Simulation summary

Crystal  Symmetry  System  Method  Result
triclinic AgFeGa4Se8  P1  Br_Se (site 2 of 4), 1 in 16  PBE  N(E) within ~0.4 eV of E_F 0.276 states/eV per atom; near-E_F spin polarization -27.01 %; total spin magnetic moment of the cell 8.705 Bohr magnetons; largest atomic spin magnetic moment 3.256 Bohr magnetons
trigonal Al5InN6  P31m  -  PBE  computed widest band gap in the vicinity of the Fermi level 2.929 eV; computed energy separation between the highest filled and lowest empty states 2.929 eV